At the r2SCAN+rVV10 level, orthorhombic Co2Se2ICl (space group Pmm2) shows a density of 5.66 g/cm³, an energy above competing phases of 103 meV/atom, a cohesive energy of 3.43 eV/atom and a states at Fermi level of 0.19 per eV per atom.

At the r2SCAN meta-GGA level, rhombohedral FeCo3Pt (space group R3m) shows a density of 11.61 g/cm³, an energy above competing phases of 63 meV/atom, a cohesive energy of 5.02 eV/atom and a states at Fermi level of 0.50 per eV per atom.

At the r2SCAN+rVV10 level, half-Heusler NbRhSn shows a density of 8.97 g/cm³, an energy above competing phases of -149 meV/atom and a cohesive energy of 5.89 eV/atom. Experimentally, it has a density of 9.06 g/cm³ (AgAsMg type, powder, X-ray density).

According to r2SCAN meta-GGA, Ir4Si5 (space group P21/m) has a density of 11.58 g/cm³, an energy above competing phases of -4 meV/atom, a cohesive energy of 6.48 eV/atom and a states at Fermi level of 0.14 per eV per atom.

According to DFT (PBE), cubic K3VS4 (space group I-43m) has a density of 2.12 g/cm³, an energy above competing phases of 51 meV/atom and a cohesive energy of 3.68 eV/atom.

According to r2SCAN+U, Sr2FeOsO6 (space group I4/m) has a density of 7.05 g/cm³ and an energy above competing phases of -73 meV/atom.

At the r2SCAN+rVV10 level, monoclinic ThC7 (space group C2/m) shows a density of 6.13 g/cm³, an energy above competing phases of 68 meV/atom, a cohesive energy of 7.63 eV/atom and a states at Fermi level of 0.27 per eV per atom.

At the r2SCAN meta-GGA level, LuNiSi2 (space group Cmcm) shows a density of 7.81 g/cm³, an energy above competing phases of -36 meV/atom, a cohesive energy of 5.39 eV/atom and a states at Fermi level of 0.32 per eV per atom.

At the DFT (PBE) level, Li2GaAlS4 (space group I-4) shows a density of 2.44 g/cm³, an energy above competing phases of 2 meV/atom and a cohesive energy of 3.85 eV/atom.

At the r2SCAN+rVV10 level, cubic Cs2PoCl6 (space group Fm-3m) shows a density of 3.99 g/cm³, an energy above competing phases of -89 meV/atom and a cohesive energy of 3.02 eV/atom. In the lab, it shows a density of 3.82 g/cm³ (face-centered cubic).

At the r2SCAN+U level, RbMnF5 (space group P4/mmm) shows a density of 3.34 g/cm³.

According to r2SCAN meta-GGA, monoclinic NaPd2O4 (space group Pm) has a density of 5.40 g/cm³ and a cohesive energy of 3.75 eV/atom.

At the DFT (PBE) level, Na5LiAs (space group P4/nmm) shows a density of 1.53 g/cm³, an energy above competing phases of 94 meV/atom, a cohesive energy of 1.63 eV/atom and a states at Fermi level of 0.40 per eV per atom.

According to r2SCAN meta-GGA, orthorhombic La3Ni2Pd2Zn4 (space group Immm) has a density of 7.84 g/cm³, an energy above competing phases of 29 meV/atom, a cohesive energy of 3.73 eV/atom and a states at Fermi level of 0.53 per eV per atom.

According to r2SCAN meta-GGA, orthorhombic CuCoF6 (space group Pnn2) has a density of 4.62 g/cm³, an energy above competing phases of 31 meV/atom and a cohesive energy of 3.62 eV/atom.

At the DFT (PBE) level, orthorhombic PdIrF8 (space group Imm2) shows a density of 5.19 g/cm³, an energy above competing phases of 67 meV/atom and a cohesive energy of 3.35 eV/atom.